Computed values

Within transition-state theory on HSE06-D3(BJ)//r2SCAN+rVV10, the reaction N-H* + TiCl4 → N-TiCl3* + HCl at a full inhibitor layer of acetylacetone (enol) (bound by Hacac + NH2* → C5H7O2* + NH3; 3.4 per nm²), less one molecule per cell, on a-Si$_{3}$N$_{4}$ with 4.3 NH$_{2}$/nm² and 4.3 NH/nm² (lateral cell area 1.16 nm², under 10 Pa of gas) (remark: not checked against measurements; its edge-sharing tetrahedra may be unusually reactive; one patch of a glass that a learned potential made; the slab has a lower form; with estimated vibrations) is found to have a k$_{B}$ T² d ln k/dT for the reaction from the adsorbed state at 250 °C of 2.01 eV, a common logarithm of the forward reaction rate coefficient (per second, from the adsorbed state) at 250 °C of -6.3, a lg(k$_{rev}$/s⁻¹), T = 250 °C of 11.5 and a log10 of the reaction probability per surface collision at 250 °C of -14.4.
Within transition-state theory on r2SCAN+rVV10, the reaction Ru(EtCp)2 → C14H17Ru* + H* (by C-H scission; Ru(EtCp)2 = bis(ethylcyclopentadienyl)ruthenium) at a full inhibitor layer of pyrrole (bound by pyrrole → C4H4N* + ½ H2; 4.0 per nm²), less one molecule per cell, on clean copper (111) surface (lateral cell area 1.48 nm², under 10 Pa of gas) (remark: not checked against measurements; with estimated vibrations) is found to have a k$_{B}$ T² d ln k/dT for the reaction from the adsorbed state at 250 °C of 1.46 eV, a log10 of the first-order pre-exponential factor for reaction of the adsorbed species in s⁻¹ at 250 °C of 13.9, a common logarithm of the forward reaction rate coefficient (per second, from the adsorbed state) at 250 °C of -0.2, a lg(k$_{rev}$/s⁻¹), T = 250 °C of 9.9 and a log10 of the reaction probability per surface collision at 250 °C of -8.8.
The reaction C6H9* + H2O → hexyne + OH* at a full inhibitor layer of 3-hexyne (bound by hexyne → C6H9* + ½ H2; 3.4 per nm²) on clean tungsten (110) surface (lateral cell area 1.48 nm², under 10 Pa of gas) was studied in transition-state theory on r2SCAN+rVV10 (remark: this method missed its lab check on layers' densities and losses), where its k$_{B}$ T² d ln k/dT for the reaction from the adsorbed state at 250 °C equals 0.11 eV, its log10 of the first-order pre-exponential factor for reaction of the adsorbed species in s⁻¹ at 250 °C equals 12.4, its common logarithm of the forward reaction rate coefficient (per second, from the adsorbed state) at 250 °C equals 11.3, its lg(k$_{rev}$/s⁻¹), T = 250 °C equals 4.8, its Arrhenius activation energy of the gaseous product's desorption step, 250 °C equals 3.46 eV and its log10 of the pre-exponential factor for product desorption in s⁻¹ at 250 °C equals 20.4.
Within transition-state theory on HSE06-D3(BJ)//r2SCAN+rVV10, the reaction O-H* + HfCl4 → O-HfCl3* + HCl at a full inhibitor layer of trimethoxy(phenyl)silane (bound by SiPh(OMe)3 + H* → SiC8H11O2* + CH4O; 2.1 per nm²) on amorphous SiO$_{2}$ with 4.1 OH/nm² (lateral cell area 1.45 nm², under 10 Pa of gas) (remark: not checked against measurements; one patch of a glass that a learned potential made; the slab has a lower form; with estimated vibrations) is found to have a k$_{B}$ T² d ln k/dT for the reaction from the adsorbed state at 250 °C of 0.72 eV, a common logarithm of the forward reaction rate coefficient (per second, from the adsorbed state) at 250 °C of 6.2, a lg(k$_{rev}$/s⁻¹), T = 250 °C of 10.5 and a log10 of the reaction probability per surface collision at 250 °C of 0.0.